With r²SCAN+D3(BJ), we obtain for ordered Ge1.5Si1.5N4 in No. 9 (P = 10 GPa) a theoretical band gap of 4.52 eV. With PBE, we obtain for ordered CoNiSi0.75Ge0.25 in No. 6 a shortest distance from Si to its first shell of neighbours of 2.256 Å and a longest distance from Si to its first shell of neighbours of 2.766 Å.